First-principles data

With DFT-r2SCAN, we obtain for amorphous Zn75Sn25 oxide (remark: a learned potential made the glass) a static dielectric constant of 12.986.

Calculations on amorphous Sb0.24S0.76 with r²SCAN+rVV10 (remark: a learned potential made the glass) yield a static dielectric constant of 16.3.